Calculated properties

Calculations on Sb incorporated on the Ge sublattice (SbGe) (4-fold site) in tetragonal Ir4ScSr2Ge3 (P-4m2, tetragonal) (site fraction 1/12) with r2SCAN+D3(BJ)-ATM yield a substitution energy of -0.43 eV. With r2SCAN+D3(BJ), we obtain for a neutral O interstitial (O_i) in monoclinic Nb5TaAs2P4 (Cm, monoclinic) (cell size N_atoms = 36) a density of states within about 0.4 eV of the Fermi energy of 0.235 states/eV per atom. With r2SCAN+SOC, we obtain for a neutral Hf-site vacancy (VHf) in tetragonal HfY2N3 (I4/mmm, tetragonal) (30-atom cell, μi = μi(pure element)) (remark: doubtful: it includes the strain energy of another functional's geometry) an energy of formation of 2.88 eV. Calculations on orthorhombic NiCuCa2Si4 (Imm2, orthorhombic) with PBEsol yield a bulk elastic modulus of 83 GPa.